First-principles data

| Crystal | Case | Theory | Remark | Result |
|---|---|---|---|---|
| H interstitial in an amorphous In-Sn mixed oxide (In:Sn = 9:1 by moles of metal) | model 2 (153 atoms/cell), Fermi level at E<sub>C</sub>, reservoir ½H<sub>2</sub> | HISS | a learned potential made the glass; not checked against measurements | E<sub>f</sub> at the most stable site (q = +1) -1.28 eV; E<sub>form</sub> at the most stable site (q = -1, hydride only for q = -1) 0.54 eV; formation energy of a hydroxyl with two nearby trapped electrons at the most stable site in charge state -1 0.37 eV |
| interstitial hydrogen in amorphous indium hafnium zinc oxide (In:Hf:Zn = 3:1:2) | model 5 (145 atoms/cell), Fermi level at E<sub>C</sub>, reservoir ½H<sub>2</sub> | HSE06 (relaxed in HSE06) | a learned potential made the glass; not checked against measurements | E<sub>f</sub> at the most stable site (q = +1) -0.69 eV; E<sub>form</sub> at the most stable site (q = -1, hydride only for q = -1) 0.49 eV |
| interstitial H in amorphous In-Sn-Zn oxide (In:Sn:Zn = 4:1:1) | 150-atom sample no. 3, Fermi level at the conduction band minimum, against ½H2 | HSE06 (relaxed in HSE06) | a learned potential made the glass; not checked against measurements | E<sub>f</sub> at the most stable site (q = +1) -1.68 eV; E<sub>form</sub> at the most stable site (q = -1, hydride only for q = -1) 1.03 eV |
| interstitial H in amorphous In2O3 (in cells of 150 atoms) | model 3 (150 atoms/cell), Fermi level at E<sub>C</sub>, reservoir ½H<sub>2</sub> | HSE06 | a learned potential made the glass; not checked against measurements | E<sub>f</sub> at the most stable site (q = +1) -1.66 eV; E<sub>form</sub> at the most stable site (q = -1, hydride only for q = -1) 1.49 eV |
| H interstitial in amorphous SnO<sub>2</sub> | model 1 (156 atoms/cell), Fermi level at E<sub>C</sub>, reservoir ½H<sub>2</sub> | r2SCAN | a learned potential made the glass; not checked against measurements; the trap may ionise in a larger cell; includes a lasting rearrangement of the glass | formation energy of a hydroxyl with two nearby trapped electrons at the most stable site in charge state -1 -0.41 eV |
| H interstitial in an amorphous In-Si mixed oxide (In:Si = 14:1 by moles of metal) | model 3 (152 atoms/cell), Fermi level at E<sub>C</sub>, reservoir ½H<sub>2</sub> | HSE06 (relaxed in HSE06) | a learned potential made the glass; not checked against measurements | E<sub>f</sub> at the most stable site (q = +1) -1.56 eV; E<sub>form</sub> at the most stable site (q = -1, hydride only for q = -1) 0.57 eV |
| interstitial H in amorphous In-Ga-Zn oxide (In:Ga:Zn = 4:1:1) | 174-atom sample no. 5, Fermi level at the conduction band minimum, against ½H2 | HISS | a learned potential made the glass; not checked against measurements; corrected for the glass's own relaxation | E<sub>f</sub> at the most stable site (q = +1) -1.03 eV |
| H interstitial in an amorphous In-Ge mixed oxide (In:Ge = 5:1 by moles of metal) | model 1 (155 atoms/cell), Fermi level at E<sub>C</sub>, reservoir ½H<sub>2</sub> | HSE06 | a learned potential made the glass; not checked against measurements; the trap may ionise in a larger cell | formation energy of a hydroxyl with two nearby trapped electrons at the most stable site in charge state -1 0.39 eV |